Simulation summary

MACE-MPA-0 (machine-learned potential) run on CaZnO2 [P-6m2] finished: E_f = -2.2 eV atom⁻¹
rev-vdW-DF2 run on B2NSb [P-6m2] finished: lowest Γ-point phonon frequency excluding acoustic modes (imaginary reported as negative) = -297.5 cm^-1
HSE03 run on BaSnO2 [P4mm], -0.75% biaxial strain in the (001) plane finished: calculated Eg^dir = 2.140 eV
PBE run on zirconium titanate [Cmmm], -2% biaxial strain in the (001) plane finished: a = 6.574 angstrom, unit-cell parameter b = 6.644 angstrom, cell parameter along the c axis = 3.178 angstrom, crystal density = 4.860 g/cm3, average nearest-neighbor distance ⟨dNN⟩ = 1.987 angstrom, smallest first-neighbour distance of titanium = 1.938 angstrom [measured: unstrained ZrTiO4 (orthorhombic, Pbcn): density = 5.15 g/cm³ (theoretical density from unit cell)]